Calculated properties

We ran HSE06 on Bi2MgSe4 in R-3m, #166 and found that its theoretical E_gap is 1.2 eV. When Cd6Hg4S9 in C2, #5 is calculated with r2SCAN, the theoretical E_gap is 0.9 eV. We ran r2SCAN+rVV10 on Na2Pd4Pt3S8 in Immm, #71 and found that its theoretical E_gap is 0.6 eV. We ran r2SCAN+rVV10 on B2BaO6Zr in P6_3/m, #176 and found that its theoretical E_gap is 4.8 eV.